DFT results

Within DFT (LDA), pyrite-type iridium oxide (remark: doubtful: it includes the strain energy of another functional's geometry) is found to have a formation energy from the elements of -1.21 eV per atom. Measurements on IrO2 (P42/mnm) find a formation enthalpy of -58 kcal/mol (298 K).